Simulation summary

compound	symmetry	method	remark	highest-frequency Γ mode without LO–TO splitting [cm^-1]
GeSi4	Imma	DFT-PBEsol	without LO-TO splitting	499